Computed values

(110) cubic GeV4S8 surface (F-43m), outermost layer S, subsurface half a layer of S and V, from the bulk band edges; DFT-r2SCAN; E_vac − E_CBM: 5.23 eV
Cu2AlBSe4 (I-4), (101) surface, ending in Se over B, Se and Al, from the bulk band edges; DFT-r2SCAN; E_vac − E_CBM: 3.54 eV
(100) orthorhombic Pb3O4 surface (Pbam), outermost layer 2 O, subsurface 3 Pb, from the bulk band edges; DFT-r2SCAN; E_vac − E_CBM: 4.80 eV
(11-1) monoclinic BaSiO3 surface (C2/c), outermost layer O (out of SiO), subsurface O, Si (out of SiO) and O, from the bulk band edges; DFT-HSE06; E_vac − E_CBM: 1.09 eV
(100) tetragonal Sr3SiO5 surface (I4/mcm), outermost layer Sr, subsurface 2 O, from the bulk band edges; DFT-r2SCAN; E_vac − E_CBM: -0.95 eV
LaFeN2 (P3121), (10-10) surface, ending in N over La, from the bulk band edges; DFT-r2SCAN; E_vac − E_CBM: 2.18 eV
Nb2P4O15 (P21), (001) surface, ending in O over 2 O, from the bulk band edges; DFT-HSE06; E_vac − E_CBM: 4.50 eV
(110) orthorhombic SrAlB3O7 surface (Cmme), outermost layer half a layer of BO, subsurface O, from the bulk band edges; DFT-r2SCAN; E_vac − E_CBM: 1.66 eV
(110) monoclinic AuGeP surface (C2), outermost layer P, subsurface Au, from the bulk band edges; DFT-r2SCAN; E_vac − E_CBM: 4.91 eV
(100) monoclinic LiBa2ReN4 surface (P21/m), outermost layer 2 N, subsurface Ba, from the bulk band edges; DFT-r2SCAN; E_vac − E_CBM: 2.30 eV
(111) half-Heusler TiCoSb surface, outermost layer Ti, subsurface Co, from the bulk band edges; DFT-HSE06; E_vac − E_CBM: 2.90 eV
(10-1) double perovskite Ca2CrSbO6 surface, outermost layer 2 O, subsurface O, from the bulk band edges; DFT-HSE06; E_vac − E_CBM: 2.84 eV
(100) orthorhombic K2SrCu(NO2)6 surface (Fmmm), outermost layer 2 O, subsurface SrCuN4O4, from the bulk band edges; DFT-HSE06; E_vac − E_CBM: 3.78 eV
T2-MgAl2C2 (P-3m1), (0001) surface, ending in Al over C, from the bulk band edges; DFT-HSE06; E_vac − E_CBM: 1.53 eV
(001) monoclinic BiCuO2 surface (P21/m), outermost layer O, subsurface Bi, from the bulk band edges; r2SCAN+rVV10; E_vac − E_CBM: 3.48 eV
triclinic Y2SiO4(CO3) (P-1), (001) surface, outermost layer 2 O, subsurface O, from the bulk band edges; DFT-r2SCAN; E_vac − E_CBM: 1.49 eV
(111) orthorhombic BaBi2O6 surface (Fddd), outermost layer O, subsurface Ba, from the bulk band edges; DFT-r2SCAN; E_vac − E_CBM: 5.29 eV
(100) monoclinic SrSiN2 surface (P21/c), outermost layer Sr, subsurface 2 N, from the bulk band edges; DFT-r2SCAN; E_vac − E_CBM: -1.19 eV
(10-14) rhombohedral Ca4MgSe5 surface (R-3m), outermost layer Se (out of CaSe), subsurface Ca (out of CaSe), Se (out of CaSe), Ca (out of CaSe) and MgSe, from the bulk band edges; DFT-HSE06; E_vac − E_CBM: 3.19 eV
monoclinic LuYO2(O2) (Cm), (010) surface, outermost layer LuYO2(O2), subsurface LuYO2(O2), from the bulk band edges; DFT-HSE06; E_vac − E_CBM: -0.23 eV
(111) half-Heusler HfPdSn surface, outermost layer Sn, subsurface Pd, from the bulk band edges; DFT-r2SCAN; E_vac − E_CBM: 3.86 eV
(010) monoclinic CdZnS2 surface (Cm), outermost layer CdZnS2, subsurface CdZnS2, from the bulk band edges; DFT-HSE06; E_vac − E_CBM: 4.09 eV
(001) orthorhombic Ba3InP3 surface (Pnma), outermost layer half a layer of Ba, subsurface Ba, P, P, P, Ba, In, In, Ba, P, P, P, Ba, 2 Ba and Ba, from the bulk band edges; r2SCAN+rVV10; E_vac − E_CBM: 1.53 eV
(001) monoclinic MgMnGe2O6 surface (C2/c), outermost layer 2 O, subsurface O, from the bulk band edges; r2SCAN+U; E_vac − E_CBM: 4.17 eV
(110) cubic K3SbSe3 surface (P213), outermost layer Se, subsurface K, from the bulk band edges; DFT-HSE06; E_vac − E_CBM: 2.31 eV
(100) juangodoyite Na2Cu(CO3)2 surface, outermost layer NaO, subsurface O, from the bulk band edges; DFT-HSE06; E_vac − E_CBM: 3.33 eV
Al2(SeO3)3 (P63/m), (10-11) surface, ending in half a plane of O over Se, from the bulk band edges; DFT-HSE06; E_vac − E_CBM: 1.75 eV
(100) monoclinic Sr(XeF2)3(PF6)2 surface (C2/m), outermost layer 2 F (out of 3 F), subsurface 2 Xe and F, from the bulk band edges; DFT-HSE06; E_vac − E_CBM: 4.89 eV
(111) monoclinic RbHgSbSe3 surface (P21/c), outermost layer RbHgSe, subsurface Se, from the bulk band edges; r2SCAN+rVV10; E_vac − E_CBM: 3.59 eV
Cu2GaCrO4 (P-3m1), (10-10) surface, ending in CuO2 over GaCr, from the bulk band edges; r2SCAN+U; E_vac − E_CBM: 3.53 eV
Li2SnTeO6 (Pnn2), (010) surface, ending in O over 2 O, from the bulk band edges; DFT-HSE06; E_vac − E_CBM: 4.75 eV
(01-1) triclinic Y4Zr3O12 surface (P-1), outermost layer O, subsurface O, O, O and O, from the bulk band edges; DFT-HSE06; E_vac − E_CBM: 1.32 eV